Simulation summary

According to r2SCAN, TiSe [P6̄m2, no. 187] (constrained to the TiS lattice) has a mean nearest-neighbour distance of 2.477 angstrom and an average distance from the Se site to its 6 nearest neighbors of 2.477 angstrom. According to PBEsol, L12 NbRh₃ (constrained to the HfRh₃ lattice) has a mean nearest-neighbour distance of 2.754 angstrom and an average distance from the Nb site to its 12 nearest neighbors of 2.754 angstrom. According to PBEsol, tetragonal CsAuCl₃ perovskite [I4/mmm, no. 139] (remark: doubtful) has a mean nearest-neighbour distance of 2.592 angstrom and an average distance from the Cl site to its first coordination shell of 2.320 angstrom. According to PBEsol, zinc-blende ZnS (+2.4% biaxial (001) strain at constant perpendicular cell length) has a mean nearest-neighbour distance of 2.354 angstrom, a minimum first-shell coordination distance d_min of S of 2.354 angstrom and a longest center-to-vertex distance in the S coordination polyhedron of 2.354 angstrom.